Simulation summary

polar orthorhombic (Pca21) HfO2 with Al on 3.12% of the cation sites and F on 1.56% of the anion sites, stress-free, one quasi-random Hf31AlO63F cell, uniform polarization reversal with the polar and spacer layers swapping roles; r2SCAN+rVV10; transition-state cell volume normalized per cation site 34.92 Å3; calculated VBM–CBM gap (at the transition state) 5.55 eV
clean W(110), MoCl5 adsorbed on a full inhibitor layer of 1,3-dimethylimidazol-2-ylidene (bound by IMe → C5H7N2* + ½ H2; 3.4 per nm²), less one molecule per cell,, 1.48 nm² cell; r2SCAN+rVV10; d_min(Cl_molecule–W_surface) 2.51 angstrom; z(Mo, precursor) − z(top heavy atom, undisturbed layer) -0.3 angstrom; Q_Bader(adsorbate) -1.62 e
3-layer H-MoTe2 with AbA CaC AbA stacking, sites lettered from the bottom, anions in capitals; optB86b-vdW (remark: not checked against measurements); lattice const. (fixed to the 1L value) 3.518 angstrom; Eb per interface 24.80 meV/Å²; Δφ (electrostatic potential in vacuum, above minus below) 0.0 mV; P_2D (out of plane, positive upward) 0.000 pC/m
Cu native-oxide surrogate, Cu2O(100) with 5.6 bridging OH per square nanometer, bis(2,4-dimethylpentadienyl)ruthenium adsorbed, 1.43 nm² cell; HSE06-D3(BJ)//r2SCAN+rVV10 (remark: not checked against measurements); molecular adsorption energy (negative if bound) -1.12 eV
beta-Si3N4, pair made of Ti at the Si position and C at the Si position (Ti_Si–C_Si), charge -2, C1 symmetry, local vibrational mode: the 2nd highest of 2 found about its light atoms, in a phonon gap; DFT-r2SCAN (remark: its lab check passed, but had no case like this; the ground state's spin is unsure; the defect has a further local mode, which wasn't calculated; further local modes may be missing; may lie within the host's longitudinal optical band); ν_harm 768 cm-1; harmonic wavenumber ν̃ with the defect's carbon-12 atom replaced by carbon-13 757 cm-1
O(2×2)/Ru(0001) surface with hcp-site O at 1/4 ML coverage, surface Ru atom (bonded to O and 9 Ru; 1.1 Å below the surface's top heavy atom; one of 12 alike); RPBE ΔSCF on r2SCAN+rVV10 geometries; Ru 3d5/2 XPS peak position on a Fermi-referenced binding-energy scale calibrated with one measured line 280.07 eV; ΔBE(Ru 3d5/2) vs. the substrate peak 0.08 eV
the gas-phase dissociative electron attachment e⁻ + GeBr2I → GeBrI⁻ + Br; ωB97M-V//ωB97X-D3(BJ) (remark: not checked against measurements); thermodynamic threshold (T = 0 K) -0.28 eV
Mg-substituted polar orthorhombic Hf0.5Zr0.5O2 with Mg on 3.12% of cation sites and 1.56% of the O sites vacant to compensate it, (111) film at -3% biaxial strain, one quasi-random Zr16Hf15MgO63 cell, uniform polarization reversal with the polar and spacer layers swapping roles; r2SCAN+rVV10; transition-state cell volume normalized per cation site 32.98 Å3; calculated VBM–CBM gap (at the transition state) 4.24 eV
interstitial O in a stack of amorphous SiO2 between W(110) electrodes with 1.8 more O per nm², 3.6 Å inside the electrode from interface 1, 8.8×10¹³ per cm²; DFT-PBEsol (remark: one site in one model; not checked against measurements); E_f at the electrode's EF (O2 molecule reference) 0.21 eV
a single Pt adatom on bare NiSi(010), in the setting Pnma, whose b is the shortest axis; r2SCAN+rVV10 (remark: this method missed its lab check on metal adatoms; the thin slab distorts; the surface is metastable, as it has a lower form); adatom binding energy relative to the free atom (negative = bound) -7.113 eV
4H-SiC, pair made of a vacancy on the C sublattice and Ti at the Si position (V_C–Ti_Si), on the hexagonal site of C and the quasi-cubic site of Si, net spin 1 μB at charge +1 and 0 μB at charge 0; DD-r2SCAN + one-dimensional multiphonon theory with HSE06 coupling (remark: the spin is unsure; a lower electronic state was found; such values missed their lab check badly, and real capture can be far faster); hole-capture cross section of the 0 charge state at 300 K, direct multiphonon process 9e-21 cm²
CH3CH(CH2)NCHCNC(CH2)CH3* decomposition to CH3C(CH2)NCCHN* + CH3CHCH2* on an Ni-terminated δ-Ni2Si(100) slab with axes labelled so that b < a < c; r2SCAN+rVV10//rev-vdW-DF2 (remark: the same calculation in rev-vdW-DF2 missed its lab check); barrier height from the adsorbed reactant to the transition state 1.20 eV
HfO2 (Pca21), N on O's site next to interstitial H, in its lowest form at each charge; DFT-HSE06 (remark: not checked against measurements); (0/2+) level relative to the valence band maximum 1.54 eV; linear pressure coefficient of ε(+2/0) − E_VBM -14 meV/GPa; pressure coefficient of the energy separation from the (+2/0) level up to the CBM 22 meV/GPa
methylated amorphous SiO2 as a model for SiOCH, with 2.8 Si–CH3 nm⁻² and 1.4 OH nm⁻², reaction [C4H12NSi]* + Ru(C6H6)(chd) → [C4H12NSi]Ru(C6H6)* + chd (Ru(C6H6)(chd) = (benzene)(1,3-cyclohexadiene)ruthenium) at a full inhibitor layer of bis(dimethylamino)dimethylsilane (bound by SiMe2(NMe2)2 + H* → SiC4H12N* + C2H7N; 0.7 per nm²), 1.45 nm² cell, gas at 10 Pa; transition-state theory on ωB97M-V//r2SCAN+rVV10 (remark: not checked against measurements; from a constrained structure, not a true saddle; one patch of a glass that a learned potential made; the products lie above the transition state; the slab may have a lower form; with estimated vibrations); log10 of the net rate per site in s⁻¹ at 150 °C, for this reaction in the absence of competing ones -22.7; log10 of the net rate per site in s⁻¹ at 250 °C, for this reaction in the absence of competing ones -18.8; log10 of the net rate per site in s⁻¹ at 350 °C, for this reaction in the absence of competing ones -16.2
low-density a-InGaZnO4 (ρ = 4.75 g/cm³), In atom (with a share of the trapped electrons; neighbours O at 2.14, 2.16, 2.18, 2.33 and 2.41 Å; nearest metal In at 2.97 Å; 2.78 Å from the defect) at interstitial H (charge -1; as a hydroxyl; nearest metals Zn at 2.5 Å, In at 2.8 Å, Ga at 2.9 Å, In at 2.9 Å and Ga at 3.5 Å); HSE06 ΔSCF on r2SCAN geometries (remark: not checked against measurements; a learned potential made the glass; it may ionize in a larger cell; metals trap two of the electrons, and in HSE06 such forms are almost never as stable as charge +1; includes a lasting rearrangement of the glass; without the cell's charged background, about 0.2 eV higher per unit of positive charge); In 3d core-level binding energy shift relative to the In average in the defect-free film -0.61 eV
gas-phase dissociative electron attachment e⁻ + WO(OMe)2 → W(OMe)2 + O⁻; r2SCAN-D4//ωB97X-D3(BJ) (remark: not checked against measurements; a ground state's spin is unsure); thermodynamic threshold (T = 0 K) 6.33 eV
gas-phase dissociative electron attachment e⁻ + AlHPh → AlPh⁻ + H; CCSD(T)//ωB97X-D3(BJ) (remark: not checked against measurements); thermodynamic threshold (T = 0 K) 1.66 eV
Σ53 (6-41)[11-2] symmetric tilt grain boundary in rock-salt TiN; DFT-r2SCAN (remark: not checked against measurements); grain boundary energy 2.409 J m⁻²; excess volume per unit interface area 0.53 angstrom
a-InGaZnO (In:Ga:Zn = 1:3:2), nearest metal to an H on metal at an O vacancy holding one H (charge +1); r2SCAN ΔSCF (remark: not checked against measurements; a learned potential made the glass); site-to-site variation (1σ) in the Ga 2p core-level shift across the 14 sites where the atom in question is Ga 0.27 eV
a-InGaZnO (In:Ga:Zn = 4:2:3), O atom (neighbours Zn at 2.02 Å (which has 4 O), Zn at 2.05 Å (4 O), Zn at 2.11 Å (4 O), In at 2.13 Å (5 O); 2.62 Å from the defect) at an O vacancy (charge 0; the missing O was bonded to 2 In, 1 Ga and 1 Zn; nearest metals In at 1.7 Å, Zn at 1.9 Å, In at 2.5 Å, Ga at 2.6 Å and Zn at 3.5 Å); r2SCAN ΔSCF (remark: not checked against measurements; a learned potential made the glass; it may ionize in a larger cell); O 1s core-level binding energy shift relative to the O average in the defect-free film -0.45 eV
rutile MgF2, In at the Mg position (In_Mg), in the growth that favours it most, with chemical potentials relative to the elements of 0 eV for In and -4.01 eV for Mg; r2SCAN with HSE06 band edges (remark: not checked against measurements); E_form at the VBM (q = +1) -4.80 eV; E_form at the VBM (q = 0) 1.88 eV; E_form at the VBM (q = -1) 8.88 eV; midgap formation energy -0.06 eV
Ag in place of one Sc atom 4.9 Å below the Al/Sc-terminated Al3Sc(111) surface; r2SCAN+rVV10 on rescaled rev-vdW-DF2 geometries (remark: the same calculation in rev-vdW-DF2 missed its lab check on pure metals); energy to replace one scandium atom with silver using the elemental solids as reservoirs 2.97 eV
bixbyite Y2O3(111) with 3.1 bridging OH nm⁻², after Cl substitution of 0.5 OH nm⁻², reaction OH(surface) + 1/2 Cl2(g) → Cl(surface) + 1/2 O2(g) + 1/2 H2(g), 1.94 nm² cell; HSE06//r2SCAN+rVV10 (remark: not checked against measurements); ΔEr averaged over coverage from 0 to this value 0.53 eV
(Si_Hf, V_O) defect pair at the 180° domain wall parallel to (010) in the polar orthorhombic Pca2₁ phase of HfO2, with the tetragonal pattern reversed and the polar layers in register, which is locally Pbca, charge 0, defect at (0, 0, 0) and (0.25, -0.25, -0.25) of the non-polar parent's cell, 3-fold O site, one defect per 53 Å² of wall, wall moving with oxygen crossing the cation plane; PBEsol on r2SCAN+rVV10 geometries (remark: not checked against measurements; the defect partly reverses its neighbours; a lower path may be missing); easier-direction activation barrier for a domain-wall step across the defect 0.393 eV; activation energy of the single wall step that crosses the defect, taken in the harder direction 0.953 eV; overall energy barrier for the domain wall to pass the defect, easier direction 1.329 eV; Ea for domain-wall motion past the defect (overall, hard direction) 1.466 eV
elementary step Al(CH3)3* → Al(CH3)2* + CH3* on Mo(110) at an Br precoverage of 5.3 nm⁻², 1.12 nm² cell; harmonic transition-state theory on rev-vdW-DF2 (remark: this method missed its lab check on clean surfaces' barriers; the layer rearranges into a higher form than its reference, and a lower one may exist; an adsorbed state may be short-lived; may be too fast, as any rise to the separated fragments isn't counted); base-10 logarithm of the forward reaction rate constant in s⁻¹ at 200 °C 10.9; base-10 logarithm of the forward reaction rate constant in s⁻¹ at 300 °C 11.2; base-10 logarithm of the forward reaction rate constant in s⁻¹ at 400 °C 11.4
monoclinic (P21/c) HfO2 with Zn on 9.38% of the cation sites and compensating vacancies on 4.69% of the O sites, stress-free, one quasi-random Hf29Zn3O61 cell; DFT-HSE06 (remark: not checked against measurements); smallest of the three pseudocubic lattice parameters 5.135 angstrom; intermediate edge length of the pseudocubic cell 5.138 angstrom; max(apc, bpc, cpc) 5.294 angstrom
fluorinated (-111) surface of monoclinic HfO2 with 18.3 F atoms per nm², reaction Hf(NMe2)2* + 2 F* → Hf vacancy + HfF2(NMe2)2(g) at a top Hf atom (originally bonded to already come out onto the surface, 6.3 Å from its site, and has 6 F), in a rebuilt form of the surface, 1.31 nm² cell; HSE06-D3(BJ)//r2SCAN+rVV10 (remark: not checked against measurements; the surface has many rebuilt forms, and lower ones may exist; the surface is metastable, as it has a lower form); energy change on desorption of the etch product 2.83 eV
RhAl (Pm-3m), off-center H on Al's site; LAK + defect scattering theory (remark: not checked against measurements; may not be converged with the cell's size); residual resistivity per atomic percent in the dilute limit 4.05 μΩ cm per at.%
rutile SnO2 (P42/mnm), Ga on Sn's site, charge -1, no free-carrier scattering, 1e20 defects/cm³; PBEsol (partly with r2SCAN force constants) + T-matrix and Boltzmann transport (remark: the same calculation in r2SCAN missed its lab check on dopants that give free carriers; the defect's scattering is probably a little low); average phonon-defect scattering rate at 1.5 THz due to force-constant changes only 0.32 ns⁻¹; average phonon-defect scattering rate at 2 THz due to force-constant changes only 1.1 ns⁻¹; average phonon-defect scattering rate at 3 THz due to force-constant changes only 10 ns⁻¹; average phonon-defect scattering rate at 4 THz due to force-constant changes only 26 ns⁻¹; average phonon-defect scattering rate at 6 THz due to force-constant changes only 27 ns⁻¹; average phonon-defect scattering rate at 8 THz due to force-constant changes only 47 ns⁻¹
gaseous butyrolactone, name: γ-butyrolactone; r2SCAN-D4//ωB97X-D3(BJ) (remark: this method's mean absolute error is over its lab check's limit); ionization energy without geometry relaxation 9.96 eV
O3 adsorbed on Si0.5Ge0.5(100)-(2×1), with one H on each dimer atom, coverage 0.82 per nm², intact; r2SCAN+rVV10 (remark: one random arrangement of the alloy; at best metastable, as a reacted form is lower in r2SCAN+rVV10; a bond of the surface opens); shortest bond from adsorbate O to surface Si 1.70 angstrom; largest Δr(O–O) upon adsorption 0.224 angstrom
bulk solid phase of CuCl2 (C2/m), etch reaction CuCl2(s) + 2 NMe3(g) → CuCl2(NMe3)2(g); r2SCAN+rVV10; overall reaction energy, normalised to the number of atoms removed -0.48 eV